Calculated properties

1. cubic Ba2NaIn (Fm-3m): PET-OMAD-S (machine-learned potential) lowest Γ-point phonon frequency excluding acoustic modes (imaginary reported as negative) 60.26 cm⁻¹
2. tetragonal ScInN2 (P4/nmm): HSE formation energy -0.89 eV per atom
3. trigonal YScAlN3 (P3m1), +2.4% uniaxial strain along [1-100]: PET-OMAD-S (machine-learned potential) V/N 11.3 Å^3/atom
4. tetragonal copper monoxide (CuO) (P42/mmc): PBEsol+DMFT largest local d moment surviving at long times in the paramagnet 0.830 μ_B, maximum instantaneous local moment of a d shell 0.936 μ_B
5. cubic Sc2RuCo (Fm-3m): r²SCAN V/N 15.7 Å^3/atom
6. orthorhombic InGaGe2O7 (Imma): r2SCAN+D3(BJ) conduction-band effective mass 0.23 m_0
7. orthorhombic Ti2TaNb3 (Cmmm): HSE theoretical Eg 0.00 eV
8. trigonal MgIr2Sn2 (P-3m1), +0.75% biaxial strain in the (11-20) plane: LDA (VWN) density of states within about 0.2 eV of the Fermi energy 0.408 states/eV per atom
9. RbCsSc2S4 (P-6m2): HLE17 hole effective mass (harmonic mean over directions) 0.755 m_0
10. Hg3PClI2 (Pm): GGA-PBEsol hole effective mass (harmonic mean over directions) 0.192 m_0, Hill shear modulus 5.76 GPa, VRH-averaged elastic modulus E 14.81 GPa, Poisson's ratio νH in the Hill approximation 0.285, vL (polycrystal) 1.666 km s⁻¹
11. TiIrGe (P-6m2): GGA-PBEsol lowest Γ-point phonon frequency excluding acoustic modes (imaginary reported as negative) 108.1 cm⁻¹
12. orthorhombic TiHfGaAl (Pmmm), on the lattice of TiNbGaAl: HISS lowest Γ-point phonon frequency excluding acoustic modes (imaginary reported as negative) 172.8 cm⁻¹
13. rhombohedral Mg5S4Se (R3m): revPBE0 V/N 23.8 Å^3/atom
14. Ti2RuSi2 (Immm), -0.8% biaxial strain in the (001) plane: r²SCAN (remark: without LO-TO splitting) top zone-centre optical mode 530 cm⁻¹
15. rhombohedral Sr2Ir3Au (R-3m): HISS density of states within about 0.2 eV of the Fermi energy 0.628 states/eV per atom
16. rhombohedral GaAlB2N4 (R3m), -1% biaxial strain in the (0001) plane: DSH theoretical lowest direct bandgap 5.680 eV
17. monoclinic Li2ZnSnSTe3 (Cm): GGA-PBEsol (remark: without LO-TO splitting) top zone-centre optical mode 396 cm⁻¹
18. orthorhombic ScGaTe3 (Cmc21): optB88-vdW formation energy -0.82 eV per atom
19. monoclinic InGaAlVAs4 (Pm): r2SCAN+rVV10 total magnetic moment per atom 0.25 Bohr magnetons per atom
20. fcc palladium, +3.6% uniaxial strain along [110]: HSE density of states within about 0.2 eV of the Fermi energy 1.407 states/eV per atom, average band velocity magnitude at EF 4.041 10⁵ m/s
21. trigonal Al6P2AsSb3 (P3m1), on the lattice of Ga6P2AsSb3: r2SCAN0 theoretical Eg 1.79 eV
22. orthorhombic Cu2HgZrSe2Te2 (Fmm2): Hartree-Fock V/N 32.8 Å^3/atom
23. Ga5NP3As (Imm2): GGA-PBEsol (remark: without LO-TO splitting) top zone-centre optical mode 449 cm⁻¹
24. rhombohedral CdHgS2 (R3m): Stillinger-Weber (force field) lowest Γ-point phonon frequency excluding acoustic modes (imaginary reported as negative) 44.84 cm⁻¹
25. orthorhombic LaCN2F (Cmcm): GGA-PBEsol (remark: without LO-TO splitting) top zone-centre optical mode 2092 cm⁻¹
26. In2BC2 (I4/mmm): r²SCAN density of states within about 0.2 eV of the Fermi energy 0.122 states/eV per atom
27. ZrNi2P2 (I4/mmm), -0.5% biaxial strain in the (100) plane: PBEsol+DMFT theoretical Eg 0.00 eV
28. rhombohedral CsZn2BO3Cl2 (R32), -1.5% biaxial strain in the (0001) plane: GW (G0W0@HSE06) theoretical lowest direct bandgap 7.432 eV
29. tetragonal TiVGe (P4/nmm), +1.2% shear strain between [001] and [110]: GGA-PBEsol density of states within about 0.2 eV of the Fermi energy 0.540 states/eV per atom, direction-averaged Drude plasma frequency 3.790 eV, ρ0λ averaged over transport directions 13.55 10⁻¹⁶ Ω m², E_strain 0.605 meV per atom, shear stress 1.098 GPa
30. orthorhombic Sc9Ni2Pd (Immm): r2SCAN+rVV10 formation energy -0.30 eV per atom
31. tetragonal Au2CuSbSe4 (I-42m), at 0.5 GPa: GGA-PBEsol theoretical Eg 0.00 eV
32. rhombohedral Sn2GeSi (R3m), -3% biaxial strain in the (0001) plane: r²SCAN ε⊥ (normal to the (0001) plane) 1.353 %